First-principles data

formula & theory & bulk modulus B [GPa] & measured \\
\hline
gamma-Ni$_{2}$SiO$_{4}$ & r2SCAN & 227 & bulk modulus = 214 GPa (γ (spinel), 298 K, isothermal) \\